{"compound": "Mg2HfZrO6", "space_group": "R3", "method": "LDA", "energy of mixing from MgHfO3 and MgZrO3 in the R-3 structure [meV/atom]": 0.049}